Computed values

HSE06 on r2SCAN geometries run on amorphous In-Ga-O with In:Ga = 1:5, O atom (bonded to 3 Ga at 1.88 to 1.94 Å), sample 5, generated by quenching, no defect introduced (remark: such values missed their lab check; a learned potential made the glass) finished: ¹⁷O QCC (C_Q) = 6.30 MHz
PW6B95-D3(BJ)//ωB97X-D3(BJ) run on homogeneous gas-phase protolytic reaction between SiH2I2 and H2O2 producing SiHI2OOH and H2 (remark: the same calculation in ωB97M-V missed its lab check on activation energies) finished: activation enthalpy ΔH‡ at 298 K for the singlet pathway from isolated reactants = 129.4 kJ mol⁻¹